Computed values

hydroxylated α-cristobalite SiO2(101) (single silanols, 4.9 OH/nm²), loss peak (mostly the O-H stretch of OH bonded to B) in the infrared difference spectrum (after less before, reacting groups only, field normal to the surface, 20 cm-1 line width) of the step B-O-H* + HfCl4 → B-O-HfCl3* + HCl (earlier: BCl3 binds at O-H and loses Cl as HCl, then H2O replaces the grafted group's Cl with OH, releasing HCl (twice)), cell area 1.6 nm²; r2SCAN+rVV10 (remark: such values missed their lab check in r2SCAN+rVV10; the product may have lower forms); harm. freq. 3808 1/cm
pristine Pd(111), ordered monolayer of the amine C18H39N (R-NH2 → RNH2*, R = octadecyl), 5.09 molecules/nm², 1 per cell; optB88-vdW on rev-vdW-DF2 geometries (remark: this kind of calculation missed its lab check; r2SCAN+rVV10's magnetism here may be an artefact; such changes were mostly too negative; noisy by about 0.05 eV); work function shift relative to the uncoated surface -3.27 eV
amorphous In-Ga-Zn oxide (In:Ga:Zn = 3:2:1), O atom (bonded to 3 In and 1 Ga; 2.34 Å from the defect) at interstitial H (charge -1; as H on metal; nearest metals In at 1.8 Å, In at 1.9 Å, In at 2.7 Å, In at 3.0 Å and Zn at 3.2 Å); r²SCAN (remark: such values missed their lab check; a learned potential made the glass; usually not the lowest form at this charge); ¹⁷O quadrupole coupling constant (C_Q) 2.68 MHz; electric-field-gradient (EFG) asymmetry η 0.45
amorphous gallium zinc oxide with an atomic Ga:Zn ratio of 5:1, O atom (neighbours Ga at 1.84 Å (which has 4 O), Ga at 1.93 Å (5 O), Zn at 1.97 Å (4 O)), quenched structure 4, no defects; HSE06 ΔSCF on r2SCAN geometries (remark: not checked against measurements; a learned potential made the glass); O 1s BE shift vs. mean O BE of the defect-free film -0.34 eV
GaSb (F-43m) at a substitutional Cd doping level of 2.7×10²⁰ cm⁻³ (Ga-site dopant fraction x = 1.56%), charge-neutral periodic doping, cell fixed to the undoped r2SCAN+rVV10 lattice, dopant site symmetry -43m; r²SCAN (remark: not checked against measurements); avg. NN bond length at the Cd atom 2.731 Å; magnitude of the Cd off-centring from the lattice site 0.00 Å; average distance from the original host atom to its nearest neighbors before substitution 2.643 Å
TiAl3 (I4/mmm), Re on Al's site, the lowest of the inequivalent sites; r²SCAN; QTAIM atomic charge q(Re) -3.66 e; Re site moment, m(Re) 0 Bohr magnetons; relaxation volume ΔV_rel -1.1 Å³; closest Re-Al contact 2.70 Å; closest Re-Ti contact 2.77 Å
InAs (F-43m) with Sn on 6.25% of the As sites (1.1×10²¹ cm⁻³), periodic array of neutral dopants, at the undoped r2SCAN+rVV10 lattice, no spin-orbit coupling; TASK on r2SCAN geometries (remark: not checked against measurements); hole–dopant scattering potential (rms matrix element × cell volume) for states 0.73 Å⁻¹ apart and 0.26 eV from the band edge 210 eV Å³
freestanding (-111)-oriented monoclinic HfO2 (P21/c) thin film with a thickness of 6 cation layers, with 2 H2O taken up on each face, doped with 1 La for Hf and 1 interstitial H per 44 Å² cell, dopants in the second cation layer; r2SCAN+rVV10 (remark: this method missed its lab check); segregation energy E_seg relative to the centre of the film (negative if favourable) -0.011 eV per La